Calculated properties

| Compound | Case | Method | Remark | Gain of s electrons in the atom's sphere (relative to the same atom without the defect) |
|---|---|---|---|---|
| InGaZnO4 (amorphous) | Ga atom (with a share of the trapped electrons; neighbours O at 1.88, 1.91 and 2.15 Å; nearest metal Zn at 2.43 Å; 2.56 Å from the defect) at interstitial H (charge -1; as a hydroxyl; nearest metals In at 2.5 Å, Ga at 2.6 Å, Ga at 2.7 Å, In at 2.8 Å and Ga at 2.9 Å) | r²SCAN | a learned potential made the glass; metals trap two of the electrons, and in HSE06 such forms are almost never as stable as charge +1 | 0.15 |